Relaxed structures from a DFT study of an As vacancy near the interface of Al2O3 on In0.5Ga0.5As(110)

They can include metastable forms and reference structures, such as a clean host or a free molecule. Learned potentials proposed many of the starting structures, and made any amorphous part.

A periodic cell (Al120As107Ga60H8In48O180, charge +2, net moment 1 μB), relaxed in HSE06:
523
Lattice="11.849 12.4576 0 -11.849 12.4576 0 0.4713 -0.3127 30.4117" pbc="T T T"
As 1.643 16.577 0.149
As 1.643 4.117 0.158
As 1.629 8.215 0.196
As -4.483 8.265 0.19
As 7.353 8.267 0.176
As 1.629 20.672 0.186
As -10.22 12.419 0.312
As 1.621 12.423 0.332
As -4.024 16.612 0.434
Ga 3.096 6.17 0.49
As 7.831 16.599 0.461
Ga 3.096 18.63 0.49
Ga -2.765 14.38 0.644
Ga 9.086 14.367 0.645
Ga -2.945 6.465 0.687
Ga -2.909 10.044 0.741
Ga 8.938 10.035 0.717
Ga -2.95 18.929 0.663
Ga -9.115 10.279 0.824
As -4.091 12.291 0.836
As 7.753 12.285 0.824
Ga 2.718 10.285 0.85
Ga -9.102 14.536 0.875
Ga 2.748 14.542 0.88
H -3.275 12.316 2.115
H 8.572 12.297 2.102
In 0.228 4.107 2.366
In 0.275 8.199 2.44
In 0.223 16.57 2.356
In 0.279 20.659 2.431
In -5.786 8.185 2.469
In 6.061 8.19 2.461
In -11.682 12.329 2.491
In 0.161 12.338 2.508
In -5.727 16.597 2.491
In 6.116 16.596 2.503
As -1.347 2.006 2.629
As 4.448 6.139 2.576
As -1.399 6.177 2.573
As -7.435 10.23 2.614
As 4.411 10.232 2.623
As -7.38 14.546 2.615
As -1.356 14.472 2.638
As 4.464 14.547 2.624
As -1.403 18.642 2.554
As 4.445 18.597 2.58
As -1.398 22.675 2.634
As -1.396 10.219 2.654
In -6.001 12.367 2.689
In 5.845 12.37 2.681
As 1.701 4.069 4.58
Ga -2.813 6.135 4.632
Ga 3.132 6.103 4.647
As -4.217 8.19 4.589
As 1.747 8.172 4.612
As 7.631 8.195 4.58
Ga 8.994 10.265 4.642
As -10.115 12.348 4.615
As 1.726 12.351 4.629
Ga -2.845 14.425 4.649
Ga 9.005 14.423 4.631
As -4.183 16.515 4.611
As 1.693 16.529 4.573
As 7.667 16.512 4.614
Ga -2.813 18.597 4.622
As 1.744 20.63 4.609
Ga -8.772 10.255 4.697
Ga -2.856 10.261 4.657
Ga 3.071 10.26 4.703
As -4.246 12.35 4.663
As 7.601 12.352 4.654
Ga -8.777 14.46 4.679
Ga 3.064 14.462 4.686
Ga 3.128 18.561 4.65
In 0.114 8.178 6.647
In 0.113 20.634 6.646
As -1.468 1.942 6.696
In 0.116 4.026 6.663
As -1.47 6.101 6.711
As 4.474 6.091 6.715
In -5.791 8.162 6.684
In 6.057 8.172 6.676
As -7.374 10.249 6.735
As -1.473 10.261 6.704
As 4.469 10.254 6.738
In 0.122 12.337 6.691
As -7.393 14.418 6.739
As -1.479 14.404 6.725
As 4.445 14.419 6.747
In -5.777 16.481 6.696
In 0.112 16.484 6.658
In 6.061 16.48 6.689
As 4.465 18.547 6.72
As -1.476 18.561 6.707
As -1.473 22.719 6.691
In 0.13 24.788 6.678
In -5.799 12.339 6.763
In 6.041 12.344 6.751
Ga 3.069 6.078 8.739
As 1.709 8.158 8.728
Ga 9.011 10.244 8.749
As 1.702 20.614 8.731
As 1.692 4.007 8.776
Ga -2.838 6.071 8.776
As -4.194 8.151 8.768
As 7.653 8.161 8.762
Ga -8.767 10.22 8.775
Ga -2.837 10.233 8.763
Ga 3.073 10.235 8.777
As -10.131 12.304 8.77
As -4.198 12.315 8.827
As 1.702 12.312 8.784
As 7.642 12.317 8.814
Ga -8.789 14.395 8.784
Ga -2.829 14.386 8.812
Ga 3.053 14.398 8.801
Ga 9.014 14.381 8.758
As -4.196 16.458 8.794
As 1.681 16.465 8.768
As 7.649 16.451 8.776
Ga -2.835 18.541 8.783
Ga 3.064 18.531 8.75
As -1.465 1.896 10.835
As 4.472 6.06 10.777
In -5.79 8.116 10.837
In 0.112 8.136 10.789
In 6.051 8.143 10.827
As -7.369 10.201 10.826
As -1.478 10.218 10.825
As 4.467 10.218 10.829
In 6.031 16.421 10.829
As 4.463 18.51 10.788
In 0.121 20.605 10.809
As -1.484 22.682 10.816
In 0.12 3.974 10.88
As -1.472 6.048 10.861
In -5.824 12.302 10.874
In 0.12 12.298 10.867
In 6.025 12.322 10.871
As -7.413 14.371 10.86
As -1.488 14.371 10.915
As 4.415 14.371 10.883
In -5.807 16.429 10.854
In 0.117 16.439 10.873
As -1.475 18.521 10.867
In 0.141 24.738 10.851
Ga 3.095 6.029 12.791
As 1.729 8.105 12.85
Ga -2.924 10.216 12.823
Ga 8.92 10.256 12.817
Ga 3.117 18.497 12.835
Ga -2.892 6 12.89
As -4.227 8.091 12.942
As 7.625 8.12 12.924
Ga -8.662 10.162 12.916
Ga 3.116 10.175 12.883
As -10.065 12.224 12.926
As 1.751 12.247 12.934
Ga -8.757 14.322 12.931
Ga 9.001 14.352 12.876
As 1.739 16.437 12.942
As 7.589 16.402 12.942
Ga -2.882 18.477 12.909
As 1.758 20.579 12.851
As 1.755 3.954 12.97
As -4.263 12.29 12.968
As 7.556 12.317 12.993
Ga -2.86 14.344 13.001
Ga 3.088 14.354 12.985
As -4.265 16.423 12.979
In -0.068 8.137 14.737
In 0.008 20.557 14.774
As -1.533 22.639 14.807
As -1.27 1.96 14.862
As 4.429 6.02 14.891
As -1.6 10.199 14.852
In 0.037 12.214 14.891
In 11.937 12.211 14.895
As -1.495 18.443 14.948
As 4.386 18.5 14.945
As -1.499 5.979 14.954
In 6.071 8.094 15.028
As 4.457 10.147 14.983
As -7.299 10.165 15.011
As -7.209 14.328 14.989
As -1.379 14.362 15.024
In 0.188 16.429 15.043
In 5.991 16.43 15.039
In -5.781 8.047 15.058
As 4.433 14.352 15.121
In 0.327 4.099 15.197
In 6.055 12.256 15.195
In -5.712 16.453 15.179
In -5.528 12.215 15.274
Ga 2.747 6.747 16.458
Ga 8.916 14.036 16.539
Ga -9.014 9.723 16.728
Ga 2.75 9.995 16.747
Ga 2.6 18.682 16.654
Ga 8.961 10.14 16.84
Ga -8.402 13.672 16.92
As 7.89 16.28 16.927
As 1.024 8.244 17.04
Ga -2.899 10.163 16.96
As -10.048 12.001 16.958
As 1.669 12.223 16.974
Ga 2.845 14.392 17.034
As -3.872 16.203 17.037
Ga -2.815 18.418 17.039
Ga -2.74 6.047 17.082
As 1.097 20.529 17.052
As -4.263 8 17.217
As 7.592 7.998 17.183
As 7.628 12.195 17.318
As 1.492 16.55 17.323
As -4.026 12.331 17.436
Ga -2.187 14.086 17.373
O 3.478 6.639 18.207
H -8.288 9.373 18.181
H 3.458 9.435 18.184
H 7.086 16.063 18.185
O 3.582 19.059 18.248
O -1.509 22.478 18.243
O -1.491 9.947 18.337
H -4.7 16.339 18.297
O -1.064 15.28 18.492
O -1.819 5.723 18.742
O 10.72 13.011 18.885
O -8.317 13.847 18.852
O 3.41 13.91 18.923
O -1.877 18.011 18.858
O -1.326 12.94 18.983
Al 11.037 11.368 19.141
O -6.847 16.57 19.08
Al -0.519 16.897 19.134
Al -0.855 11.325 19.236
O 4.992 16.543 19.151
O 0.001 3.207 19.27
Al 3.836 8.021 19.348
Al -9.627 12.453 19.312
Al 2.118 12.597 19.332
Al 3.867 5.388 19.358
Al 3.829 17.798 19.42
Al 3.879 20.407 19.37
Al -0.661 4.714 19.582
Al 7.065 8.515 19.624
O -6.563 9.043 19.596
O 5.252 9.126 19.559
Al -4.757 8.412 19.692
O 8.085 9.942 19.678
Al -2.083 21.615 19.705
O 0.835 23.54 19.676
Al -2.101 9.072 19.788
O -3.765 9.856 19.757
O 0.805 11.187 19.78
O -3.062 20.175 19.845
Al -0.358 1.675 19.92
O -3.061 7.613 19.912
Al -7.818 15.203 19.931
Al -0.676 14.289 19.977
Al 4.021 15.177 20.003
O 2.78 4.192 20.097
O -5.547 11.592 20.108
O 6.312 11.646 20.099
O -8.571 11.168 20.186
O 3.241 11.258 20.205
O 2.792 16.593 20.235
Al -2.848 18.542 20.247
O 4.58 6.67 20.34
O 2.262 8.361 20.319
O 1.111 13.83 20.286
O 2.284 20.775 20.284
O 1.315 1.12 20.369
Al -2.846 5.952 20.373
Al -6.901 10.571 20.405
Al 4.92 10.661 20.385
O -5.908 14.805 20.406
Al -5.597 16.528 20.364
Al 6.216 16.523 20.446
O 0.68 18.153 20.395
O 4.54 19.073 20.438
O -4.571 5.452 20.534
O 0.596 5.733 20.504
O 5.941 14.801 20.465
O -4.5 17.899 20.501
Al 1.92 22.492 20.511
Al 1.913 10.107 20.557
O -0.552 21.04 20.647
O -0.566 8.59 20.734
O 10.118 10.823 20.713
O -1.92 4.346 20.785
O -1.764 10.802 20.791
Al -3.738 11.219 20.803
Al 8.137 11.264 20.775
Al -5.537 13.173 20.779
Al 6.343 13.192 20.839
O -0.92 16.08 20.761
Al 0.78 19.854 20.86
Al 0.775 7.458 20.992
O -3.806 13.024 21.121
O 8.095 13.065 21.111
Al 1.697 4.615 21.434
O 6.743 8.013 21.39
Al 5.904 6.423 21.527
O -5.122 7.982 21.456
Al 1.669 17.113 21.497
O -1.116 1.391 21.631
Al -5.959 6.396 21.59
O -8.288 14.744 21.644
O -1.191 13.67 21.673
O 3.543 14.631 21.681
Al 1.914 1.8 21.848
Al 1.856 14.287 21.809
O -6.465 17.074 21.819
O 5.381 17.032 21.92
O -2.021 18.444 21.862
Al -0.626 22.467 21.938
Al -0.652 10.038 22.016
O 5.004 10.217 22.129
O -6.671 12.914 22.055
O 5.223 12.892 22.105
O 1.231 22.45 22.134
O -2.305 6.272 22.2
O 1.214 9.993 22.177
O -6.833 10.208 22.163
Al -2.841 13.917 22.236
Al 9.048 14.018 22.208
Al -1.641 16.714 22.25
O 1.054 3.234 22.405
O -4.071 10.534 22.447
O 7.784 10.56 22.396
Al -2.03 4.527 22.512
O 1.139 15.704 22.522
Al -5.348 9.279 22.611
Al 6.5 9.308 22.562
O -3.105 15.649 22.611
O 2.593 5.477 22.677
O 2.612 17.941 22.728
O 0.572 19.57 22.679
O 0.543 7.148 22.777
O 8.6 15.664 22.769
O -10.443 13.019 23.012
O 1.415 13.016 22.981
Al 11.453 12.974 23.035
Al 4.782 14.445 23.034
Al -7.03 14.483 22.986
Al -1.209 19.674 22.989
O 5.138 6.679 23.085
Al -1.246 7.312 23.147
Al -0.38 12.958 23.066
O -1.416 9.02 23.249
O 11.052 11.322 23.237
O 5.158 19.114 23.164
O -1.395 21.409 23.153
Al 4.314 5.097 23.29
O -0.774 11.328 23.337
Al 4.748 11.625 23.27
Al -7.098 11.653 23.254
Al 4.311 17.537 23.361
O -2.904 12.958 23.72
O 8.964 12.991 23.674
O -0.711 16.907 23.72
Al 1.982 22.179 23.715
O -0.791 4.494 23.755
O 2.875 8.213 23.836
Al 1.963 9.701 23.756
O 2.887 20.688 23.848
Al 1.961 6.652 23.927
O -5.405 14.474 23.866
Al 1.959 19.133 23.909
Al -3.893 11.46 23.994
Al 7.965 11.489 23.952
O 6.375 14.414 23.962
O -7.563 15.943 24.005
O -8.626 10.945 24.142
O -7.786 13.267 24.147
Al -4.256 15.804 24.11
O 4.249 15.91 24.053
O 6.161 8.747 24.171
O -5.686 8.755 24.232
O 3.231 10.895 24.163
O 6.253 11.703 24.198
O -5.599 11.764 24.185
O 4.053 13.205 24.178
Al 7.476 15.749 24.24
O -0.7 1.652 24.34
Al 0.41 3.086 24.264
Al 0.469 15.524 24.305
Al 4.528 7.705 24.371
O -0.674 14.101 24.36
Al 4.525 20.153 24.42
Al -9.52 13.112 24.522
Al 2.318 13.093 24.519
O -4.934 17.26 24.634
O -1.719 19.236 24.608
Al -1.12 22.581 24.563
Al -1.119 10.145 24.655
O 6.832 17.226 24.746
O -1.652 6.866 24.784
O 2.047 2.347 24.903
O 3.609 6.062 24.871
O 8.888 10.364 24.925
O 3.601 18.526 24.925
O 0.703 22.233 24.89
O 0.705 9.763 24.954
O -2.964 10.386 25.012
O 2.051 14.761 24.983
Al -2.341 13.804 25.227
Al 9.487 13.808 25.23
Al -0.608 5.419 25.328
Al 5.949 13.105 25.323
Al -5.857 13.179 25.285
Al -0.611 17.86 25.257
O 0.942 6.429 25.427
O -3.037 15.433 25.351
O 8.77 15.423 25.416
O 0.904 18.92 25.382
Al -8.155 15.325 25.543
Al 3.688 15.307 25.604
O 0.231 3.894 25.849
Al 6.556 8.539 25.891
O 7.72 12.941 25.939
O 0.243 16.366 25.86
Al -5.3 8.531 25.951
Al -8.521 11.094 25.975
Al 3.327 11.084 25.99
O -4.139 12.983 25.955
O -4.321 7.041 26.139
O -7.039 8.221 26.141
O 4.817 8.222 26.094
O -9.776 12.339 26.061
O 2.055 12.31 26.058
O -4.318 19.508 26.063
Al -2.57 19.546 26.141
Al -2.576 7.077 26.273
O -6.913 11.541 26.302
O 4.94 11.547 26.308
O -6.854 14.325 26.323
Al -4.994 17.812 26.272
O -1.07 22.832 26.343
O -1.07 10.344 26.434
O 4.984 14.296 26.366
Al 6.824 17.815 26.37
Al 3.784 5.664 26.614
O 2.99 4.045 26.714
Al 8.996 10.156 26.75
Al 3.774 18.133 26.665
O -1.65 18.163 26.745
O -1.672 5.656 26.822
O 2.535 9.766 26.848
Al 0.666 9.989 26.809
Al -2.865 10.143 26.829
O 2.99 16.505 26.756
O 2.516 22.235 26.813
Al 0.651 22.462 26.753
O -4.716 9.862 26.944
O 7.147 9.867 26.882
O -1.761 13.924 26.872
O 10.089 13.914 26.875
O 5.373 5.49 27.046
Al 1.173 19.333 27.135
Al 1.323 3.708 27.234
Al 1.201 6.859 27.177
Al -2.866 15.561 27.153
Al 8.979 15.561 27.202
O 5.35 17.981 27.154
Al 1.317 16.181 27.26
O -2.397 20.887 27.26
O 2.92 7.009 27.427
O -2.409 8.424 27.375
O 2.884 19.488 27.435
Al 3.756 8.609 27.5
O -4.12 16.815 27.476
O 7.711 16.801 27.547
Al 3.722 21.087 27.517
O 0.315 8.313 27.614
O 0.296 20.794 27.567
Al -6.097 10.796 27.69
Al 5.782 10.775 27.674
Al 7.935 12.834 27.709
Al -3.928 12.851 27.721
O 0.95 2.017 27.808
Al 1.76 12.825 27.841
O 0.944 14.48 27.817
Al -10.081 12.82 27.85
O 0.741 17.786 27.946
O 0.496 23.963 27.95
O 0.753 5.3 27.957
O -2.777 11.524 27.999
O 0.506 11.509 27.979
O 9.083 11.503 27.964
Al -6.892 13.73 28.077
Al 4.955 13.696 28.108
Al -0.756 1.884 28.236
Al -0.765 14.363 28.237
O -1.436 3.53 28.344
O -5.567 12.396 28.29
O 6.298 12.372 28.287
O 3.393 13.025 28.282
O -8.448 13.059 28.274
O -3.802 14.498 28.265
O 8.043 14.471 28.284
O -1.444 16.016 28.3
Al -0.995 17.719 28.333
Al -0.973 5.232 28.394
O 4.775 9.613 28.449
O -7.125 9.65 28.473
Al -1.19 20.756 28.602
Al -1.158 8.295 28.672
Al -1.122 11.525 28.797
Al 10.724 11.513 28.78
Al -4.891 15.825 28.85
Al 6.951 15.786 28.9
O -6.415 15.09 29.006
O 5.431 15.04 29.061
O -1.346 19.11 29.333
O -1.308 6.635 29.385
O -1.252 9.863 29.519
O -1.152 13.219 29.5
O 10.701 13.196 29.497
O -1.271 22.304 29.482
H 4.638 5.87 29.748
H 4.645 18.326 29.759
